DFT results

At the DFT (PBE) level, GaAl2PAs2 (I-4m2) shows a transverse speed of sound in a polycrystal of 3.385 km/s and an elastic Debye temperature of 395.2 K.

According to DFT (PBEsol), titanium orthosilicate (TiSiO4) (No. 65) has a transverse speed of sound in a polycrystal of 5.934 km/s and an elastic Debye temperature of 939.7 K.

According to DFT (PBEsol), Fe3Pt2 (No. 123) (ferromagnetic) has a transverse speed of sound in a polycrystal of 2.557 km/s and an elastic Debye temperature of 362.1 K.

According to DFT (PBEsol), ordered GaP0.75As0.25 (No. 6) has a transverse speed of sound in a polycrystal of 3.338 km/s and an elastic Debye temperature of 401.6 K.

According to DFT (PBEsol), YGaAl2N4 (No. 8) has a transverse speed of sound in a polycrystal of 3.565 km/s and an elastic Debye temperature of 514.6 K.

At the PET-OMAD-S (machine-learned potential) level, ordered W0.5Mo0.5N (No. 38) shows a transverse speed of sound in a polycrystal of 3.053 km/s and an elastic Debye temperature of 474.0 K.

According to DFT (PBEsol), CSi13 (No. 146) has a transverse speed of sound in a polycrystal of 5.275 km/s and an elastic Debye temperature of 661.0 K.

At the DFT (PBEsol) level, ordered Mg0.75Zn0.25O (No. 65) shows a transverse speed of sound in a polycrystal of 4.876 km/s and an elastic Debye temperature of 761.5 K.

At the DFT (r2SCAN) level, Al3As2Sb (No. 156) shows a transverse speed of sound in a polycrystal of 3.192 km/s and an elastic Debye temperature of 361.0 K.

At the GFN1-xTB (tight binding) level, wurtzite indium(III) arsenide shows a transverse speed of sound in a polycrystal of 1.631 km/s and an elastic Debye temperature of 180.1 K. When InAs (F-43m) is measured, the transverse speed of sound is 2.35 km/s. When InAs (zinc blende, F-43m) is measured, the Debye temperature is 247 K.

At the DFT (PBEsol) level, In2AlP3 (No. 156) shows a transverse speed of sound in a polycrystal of 2.961 km/s and an elastic Debye temperature of 342.4 K.

According to GFN1-xTB (tight binding), wurtzite gallium(III) phosphide (No. 186) has a transverse speed of sound in a polycrystal of 3.263 km/s and an elastic Debye temperature of 382.3 K. Experimentally, GaP (F-43m) has a transverse speed of sound of 3.75 km/s. Experimentally, GaP (sphalerite, F-43m) has a Debye temperature of 446 K.